Task: estimate the HSE06 result for Si on C's site near the interface of nitrided SiO2 on the polar faces of 4H-SiC (6.4 Å into the 4H-SiC from interface 1, the Si face, (0001), of 4H-SiC against nitrided SiO2, at a site bonded to 4 Si) (remark: one site in one model; this method missed its lab check).
Answer: thermodynamic transition level ε(+1/0) relative to the 4H-SiC valence band maximum 0.40 eV, +1/0 transition level below the CBM of 4H-SiC 2.73 eV, Fermi level above the amorphous SiO$_{2}$ VBM at which charge states +1 and 0 have equal formation energy 2.88 eV and separation between the amorphous SiO$_{2}$ conduction-band edge and the +1/0 trap level, E$_{C}$ − E$_{t}$ 4.59 eV